Computed values

We ran r²SCAN on Li2LuAlO4 (I-42m) and found that its density ρ is 5.77 g/cm3, its E_compound − E_competing phases is 93 meV/atom and its crystal binding energy relative to isolated atoms is 5.79 eV/atom.
When LiMgSn (F-43m) is calculated with PBE, the density ρ is 3.28 g/cm3, the E_compound − E_competing phases is 124 meV/atom, the crystal binding energy relative to isolated atoms is 2.26 eV/atom and the Fermi-level density of states is 0.56 per eV per atom.